Simulation summary

1. isolated Cr adatom on Al(111): r2SCAN+rVV10 shortest interatomic distance to Al at the top of the lowest hopping barrier 2.61 Å, transition-state height above the clean surface's topmost atom, for the lowest-barrier hop 2.03 Å, Hirshfeld spin moment (absolute value) of the diffusing adatom at the top of the lowest hopping barrier 4.58 Bohr magnetons